In4NAs2Bi [I-4]
functional: r2SCAN meta-GGA
energy of formation: -0.1 eV/atom

K3Ca2F7 [I4/mmm]
functional: MS0
calculated smallest direct gap: 6.705 eV

Ga4Al3N7 [R3m]
functional: r2SCAN meta-GGA
volume: 9 Å³/atom

Ac2NTeI [C2/m]
functional: r2SCAN+D3(BJ)
volume: 34 Å³/atom

ordered InP0.25As0.25Sb0.5 [Pmm2], +1% biaxial strain parallel to (001)
functional: DFT (PBEsol)
lowest optical phonon at the zone centre (negative if imaginary): 34.21 cm⁻¹

HfPtS2 [R-3m]
functional: r2SCAN meta-GGA
lowest optical phonon at the zone centre (negative if imaginary): 55.58 cm⁻¹

TiMnCoSn [F-43m], -1.5% biaxial strain parallel to (001)
functional: DFT (PBEsol)
lowest optical phonon at the zone centre (negative if imaginary): 216.8 cm⁻¹

Nb2Ru3In [P4/mmm]
functional: DFT (PBEsol)
energy of formation: -0.2 eV/atom

PtCd3 [P4/mmm], constrained to the PtAu3 lattice
functional: WC
calculated band gap: 0.0 eV

ZnPSeS2 [C2/m]
functional: LMBJ
hole mass (harmonic mean over directions): 0.797 m_e

NiAu7 [Fm-3m]
functional: r2SCAN meta-GGA
energy of formation: 0.1 eV/atom

Sr2CaSe3 [P-3m1]
functional: HSE06 hybrid DFT
mean electron mass: 0.38 m_e

SrZnGa4 [P6/mmm]
functional: PET-OMAD-S (machine-learned potential)
energy of formation: -0.3 eV/atom

Mg2ZnO3 [I4/mmm], under uniaxial strain of +2.4% in the [110] direction, other dimensions fixed
functional: PBE0
calculated band gap: 4.9 eV

Pt2Cu5Ni [I4/mmm]
functional: DFT (PBEsol)
energy of formation: -0.1 eV/atom

Rb2MgGeTe4 [I-42m]
functional: r2SCAN meta-GGA
energy of formation: -0.9 eV/atom